DFT results

We ran PBEsol on rhombohedral ordered Ge0.3Si0.7 in #160 ((010) biaxial strain, ε = -0.8%) (remark: doubtful: the gap is so narrow that the bands may be inverted) and found that its hole eff. mass (directional harmonic avg.) is 0.159 m_e.